| Formula | Space group | System | Functional | Remark | Result |
|---|---|---|---|---|---|
| Ta2Mo5C3N4 | P-6m2 | B substituting for C (next to 3 Mo and 3 Ta), 16.7% B | LDA | - | density of states within about 0.4 eV of the Fermi level 0.458 states/eV per atom |
| VTaMo2O10 | P4mm | - | WC | - | density of states within about 0.4 eV of the Fermi level 0.264 states/eV per atom; spin polarisation near the Fermi level -5.44 %; largest spin moment on one atom 0.706 μB |
| trigonal intermetallic La3NiIn5 | No. 157 | v_In^{0} (9-fold site), 27-atom cell | HSE06 | - | density of states within about 0.4 eV of the Fermi level 0.388 states/eV per atom |
| monoclinic intermetallic Ca3Pd2Au7 | No. 12 | - | HSEsol | - | density of states within about 0.4 eV of the Fermi level 0.295 states/eV per atom |
| tetragonal intermetallic Ba4AgZn | No. 123 | Pd_Ag, 25% Pd | PBEsol | - | density of states within about 0.4 eV of the Fermi level 0.992 states/eV per atom |
| B2 CoFe | Pm-3m | - | PBEsol | doubtful | density of states within about 0.4 eV of the Fermi level 0.829 states/eV per atom |
| orthorhombic CaPdAs (calcium palladium arsenide) | No. 38 | - | r2SCAN | - | density of states within about 0.4 eV of the Fermi level 0.432 states/eV per atom |
| tetragonal intermetallic Zr5Cu3 | No. 123 | O_i^{0}, 32-atom cell | HSEsol | - | density of states within about 0.4 eV of the Fermi level 0.626 states/eV per atom |
| D022 NbAl3 | I4/mmm | W substituting for Al (site 2 of 2), 1 in 27 | PBEsol | - | density of states within about 0.4 eV of the Fermi level 0.325 states/eV per atom |
| trigonal InSb4Te7 | No. 164 | B_i^{0}, 36-atom cell | MS0 | - | density of states within about 0.4 eV of the Fermi level 0.250 states/eV per atom |
| trigonal Nb2W4C3N3 | No. 156 | Ta_Nb (next to 6 C), 16.7% Ta | WC | - | density of states within about 0.4 eV of the Fermi level 0.270 states/eV per atom |
| rhombohedral Zr3O (zirconium oxide) | No. 167 | - | MS0 | - | density of states within about 0.4 eV of the Fermi level 0.529 states/eV per atom |
| hexagonal Sc7P3 (scandium phosphide) | No. 186 | Nb_Sc (site 1 of 3), 1 in 28 | PBEsol | - | density of states within about 0.4 eV of the Fermi level 0.953 states/eV per atom |
| hexagonal NbS2 (niobium(IV) sulfide) | No. 187 | - | GFN1-xTB (tight binding) | doubtful: it relaxed to a cell whose proportions differ from the given one's by over 8% | density of states within about 0.4 eV of the Fermi level 1.010 states/eV per atom |
| trigonal intermetallic Mg3RhPt2 | No. 164 | Pt_Mg^{0} (next to 7 Pt and 1 Rh), 48-atom cell | r2SCAN | - | density of states within about 0.4 eV of the Fermi level 0.280 states/eV per atom |
| tetragonal CaLaCo4P4 (calcium lanthanum cobalt phosphide) | No. 123 | v_Ca^{0}, 40-atom cell | r²SCAN+rVV10 | - | density of states within about 0.4 eV of the Fermi level 0.545 states/eV per atom; spin polarisation near the Fermi level 16.07 %; net spin moment of the cell 11.59 μB; largest spin moment on one atom 0.757 μB |
| Nb5Se4 | I4/m | Ce substituting for Nb (12-fold site), 1 in 15 | HSE06 | - | density of states within about 0.4 eV of the Fermi level 0.446 states/eV per atom |
| trigonal TaWSSe3 | No. 156 | Sc_W (next to 6 Se), 1 in 6 | optB88-vdW | - | density of states within about 0.4 eV of the Fermi level 0.490 states/eV per atom |
| orthorhombic Zr2Ti4VN7 (zirconium titanium vanadium nitride) | No. 44 | C_N (site 2 of 7), 14.3% C | rMS-RPBEl | - | density of states within about 0.4 eV of the Fermi level 0.426 states/eV per atom |
| orthorhombic MnFe4B2P | No. 69 | Cl_P, 1 in 4 | r2SCAN | - | density of states within about 0.4 eV of the Fermi level 0.531 states/eV per atom; spin polarisation near the Fermi level -25.13 %; net spin moment of the cell 47.16 μB; largest spin moment on one atom 2.952 μB |
| orthorhombic Ta3B4 (tantalum boride) | No. 71 | Pd_Ta (7-fold site), 1 in 15 | HSE06 | - | density of states within about 0.4 eV of the Fermi level 0.196 states/eV per atom |
| cubic LiCu3MnSe4 (lithium copper manganese selenide) | No. 215 | v_Li^{0}, 36-atom cell | PBEsol | - | density of states within about 0.4 eV of the Fermi level 0.439 states/eV per atom; spin polarisation near the Fermi level 82.80 %; net spin moment of the cell 11 μB; largest spin moment on one atom 2.905 μB |
| Mg3Y2Cu | P63/mmc | - | SG4 | - | density of states within about 0.4 eV of the Fermi level 1.063 states/eV per atom |
| monoclinic intermetallic Au5Ag2Cu | No. 12 | Ag_Au^{0} (next to 8 Au and 4 Cu), 32-atom cell | vdW-DF | - | density of states within about 0.4 eV of the Fermi level 0.276 states/eV per atom |